HSE06 on r²SCAN geometries predicts that an In atom (with a share of the trapped electrons; neighbours O at 2.12, 2.20, 2.34 and 2.50 Å; nearest metal Ga at 2.67 Å; 1.83 Å from the defect) at an O vacancy holding one H (charge -1; as H on metal; the missing O was bonded to 1 In, 1 Ga and 1 Zn; nearest metals Ga at 1.5 Å, In at 1.8 Å, Zn at 2.3 Å, In at 3.4 Å and Ga at 3.6 Å) in amorphous In-Ga-Zn oxide (In:Ga:Zn = 1:4:1) (remark: such values missed their lab check, which had only other elements; a learned potential made the glass; metals trap two of the electrons, and in HSE06 such forms are almost never as stable as charge +1) has a quadrupole coupling C_Q of ¹¹⁵In of -414 MHz and a field-gradient asymmetry η of 0.79. RPBE//rev-vdW-DF2 gives the elementary step Si3H8* → SiH3SiH2* + SiH3* on the Si-terminated tetragonal MoSi2(112) slab bearing 2.4 (CH3)3CN species per nm² (periodic surface cell of 1.65 square nanometres) (remark: the barrier may be too high, as the path starts above the reactants' lowest state; the layer rearranges into a higher form than its reference, and a lower one may exist; only an estimate, as no saddle converged; the reactant is unbound in this method, so this means little) an activation barrier from the adsorbed reactant of 2.23 eV. HSE06 on r²SCAN geometries predicts that an In atom (bonded to 5 O; 3.31 Å from the defect) at interstitial H (charge +1; as a hydroxyl; nearest metals Zn at 2.4 Å, Zn at 2.5 Å, Zn at 2.5 Å, In at 2.8 Å and Zn at 2.9 Å) in amorphous In-Zn-O with In:Zn = 2:1 (remark: such values missed their lab check, which had only other elements; a learned potential made the glass) has a quadrupole coupling C_Q of ¹¹⁵In of -144 MHz. harmonic transition-state theory on r²SCAN+rVV10//rev-vdW-DF2 predicts that CF3C(O)O* → CF2C(O)O* + F* on Ir(100) (remark: the same calculation in rev-vdW-DF2 missed its lab check on barriers) has a log10 of the forward rate constant in s⁻¹ (200 °C) of -1.0, a log10 of the forward rate constant in s⁻¹ (300 °C) of 1.4, a log10 of the forward rate constant in s⁻¹ (400 °C) of 3.2 and a log10 of the backward rate constant in s⁻¹ (300 °C, per site at unit coverages) of -0.7. HSE06 gives La on Si's site in 4H-SiC [P63mc] (4H polytype, quasi-cubic (k) Si site, neutral, 1 unpaired electron) (remark: from a small supercell, whose images affect the defect strongly) a distance from La to C (the nearest C) of 2.28 Å, a distance from La to C (the 2nd to 3rd nearest C) of 2.28 Å and a distance from La to C (the 4th nearest C) of 2.31 Å. harmonic transition-state theory on rev-vdW-DF2 gives the reaction HBr* → Br* + H* on Al/Sc-terminated Al3Sc(111) precovered with 8.6 Br per nm² (periodic surface cell of 1.16 square nanometres) (remark: this method missed its lab check on clean surfaces' barriers; the barrier may be too low, as DFT didn't follow the whole path) a log10 of the forward rate constant in s⁻¹ (200 °C) of 5.3, a log10 of the forward rate constant in s⁻¹ (300 °C) of 6.5, a log10 of the forward rate constant in s⁻¹ (400 °C) of 7.3, a log10 of the backward rate constant in s⁻¹ (300 °C, per site at unit coverages) of 3.6 and a log10 of the reaction probability per collision from the gas (300 °C, if the layer doesn't block it) of -6.1. B3LYP-D4/C-PCM gives the first transition state in the aqueous cleavage of the Si-F bond of Si(OH)3-F by acid hydrolysis with H3O⁺ (1 further explicit water, etchant at 1 mol/L, associative path; at this point: Si-O forms) a Si-F distance (bond to the leaving group) of 1.625 Å, a magnitude of the imaginary frequency of 46 cm-1, a Si-O distance (forming bond) of 2.460 Å and an angle between the forming bond and the bond to the leaving group of 174 degrees. PBEsol on HSE06 geometries gives an N vacancy (charge +1; 5.3 Å into the amorphous Si3N4 from the interface at the N face (000-1) of GaN; nearest its centre are Si at 1.4 Å, Si at 2.0 Å and N at 2.3 Å) in a stack of Si3N4 on the polar faces of GaN (remark: atoms' shifts narrowly missed their lab check; one small model of the interface; includes a wider rearrangement of the stack; atoms move off their sites; a bond of the stack has broken) an initial-state Si 2p binding-energy shift caused by the defect (one atom 1.4 Å from the defect's centre) of -0.02 eV, an initial-state Si 2p binding-energy shift caused by the defect (one atom 2.0 Å from the defect's centre) of 0.24 eV, an initial-state N 1s binding-energy shift caused by the defect (one atom 2.3 Å from the defect's centre) of 0.17 eV, an initial-state N 1s binding-energy shift caused by the defect (one atom 2.4 Å from the defect's centre, the lower in value of 2 sorts there) of -0.61 eV, an initial-state N 1s binding-energy shift caused by the defect (one atom 2.4 Å from the defect's centre, the higher in value of 2 sorts there) of 0.16 eV and an initial-state Si 2p binding-energy shift caused by the defect (one atom 2.7 Å from the defect's centre) of -0.65 eV.